DFT results

tetragonal Ni<sub>3</sub>AgAl<sub>4</sub> in P4/mmm, No. 123 / DFT-r2SCAN / a 2.880 angstrom / c-axis lattice parameter 12.37 angstrom
Cs2NbCl4I2 in I4/mmm, (100) surface, 11.6 Å film / optB88-vdW / N(E) within ~0.2 eV of E<sub>F</sub> 1.292 states/eV per atom
cubic Fr<sub>2</sub>LiInCl<sub>6</sub> in Fm-3m, No. 225, substitutional Zn on the In site, 1 in 4 / B3PW91 / calculated largest energy gap near the Fermi level 3.675 eV / net spin magnetisation per cell 1 Bohr magnetons / largest atomic spin magnetic moment 0.112 Bohr magnetons
Ag3PtF7 in Cm, neutral F vacancy (site 2 of 5), 33-atom cell / DFT-HSE06 / calculated E<sub>gap</sub> (HOMO-LUMO) 1.435 eV / net spin magnetisation per cell 1 Bohr magnetons / largest atomic spin magnetic moment 0.437 Bohr magnetons
monoclinic VH<sub>4</sub>O<sub>2</sub>I<sub>2</sub> in C2/m, No. 12 / DFT-HSE06 / calculated band gap 3.48 eV
IrCo5Ni in I4mm / BLYP / magnetization M 1.19 μ_B/atom
orthorhombic TaW<sub>5</sub>Mo<sub>6</sub> in Immm, No. 71, (001)-oriented surface, 6.7 Å film / r²SCAN+SOC (remark: doubtful: it includes the strain energy of another functional's geometry) / surface formation energy 3.38 J/m2
trigonal Y<sub>3</sub>PdAuAgIn<sub>3</sub> in P3, No. 143, neutral In-on-Y antisite defect, 27-atom cell, from the pure elements / DFT-HSE06 (remark: doubtful: it includes the strain energy of another functional's geometry) / ΔE<sub>f</sub> 1.84 eV